ordered Hf0.5Zr0.5O2 (No. 7), Ta-for-Hf substitution complexed with a C-for-O substitution, polar o-phase, (001) planes stacked Hf/Zr/Hf/Zr, q = -1, O site with 2 × d(Hf–O) of 2.12–2.24 Å and 2 × d(Zr–O) of 2.15–2.26 Å
functional: r²SCAN
atoms-in-molecules (AIM) charge of one oxygen atom 2.2 Å from the defect's center: -1.33 e
⟨q_Bader⟩ over 2 O atoms at 2.3 Å from the defect centre: -1.31 e
atoms-in-molecules (AIM) charge of one oxygen atom 2.5 Å from the defect's center: -1.30 e
atoms-in-molecules (AIM) charge of one zirconium atom 2.6 Å from the defect's center: 2.52 e
atoms-in-molecules (AIM) charge of one hafnium atom 2.7 Å from the defect's center: 2.57 e
atoms-in-molecules (AIM) charge of one oxygen atom 2.7 Å from the defect's center: -1.33 e

ZrSi2 (Cmcm), C49 structure, axes c < a < b, in shear on (100) along [001], other stresses relaxed
functional: GGA-PBEsol
remark: past the first instability in r2SCAN
Cauchy shear stress τ under 14% shear deformation: 15.8 GPa
Cauchy shear stress τ under 17.5% shear deformation: 17.9 GPa
Cauchy shear stress τ under 21% shear deformation: 19.1 GPa
Cauchy shear stress τ under 24.5% shear deformation: 19.5 GPa
Cauchy shear stress τ under 28% shear deformation: 19.0 GPa